orthorhombic Mg3NP in Pnma by PBE -> a 5.923 Å, unit-cell parameter b 8.366 Å, length of lattice vector c 5.929 Å
trigonal Rh3Si2 (0001) in P-3m1, 15.1-Å-thick slab by WC (remark: doubtful: it includes the strain energy of another functional's geometry) -> surface energy 1.93 J/m2
BaMoAsPO8 in Cm by SevenNet-l3i5 (machine-learned potential) -> G_VRH 27.03 GPa, isotropic Young's modulus in the Voigt–Reuss–Hill (VRH) scheme 69.42 GPa, highest phonon frequency at q = 0 for the cell used in the calculation 1065 cm^-1, alloy formation enthalpy from the C2/m parent compounds BaMoP2O8 and BaMoAs2O8 2.911 meV atom⁻¹, Poisson's ratio (Voigt–Reuss–Hill average) 0.284, aggregate compressional wave velocity VP 4.637 km s⁻¹
orthorhombic LaAgHf2O6 in Pmn2_1, neutral Hf vacancy, vs. pure elements, 40 atoms/cell by SevenNet-l3i5+D3(BJ) (machine-learned potential) -> energy of formation 13.22 eV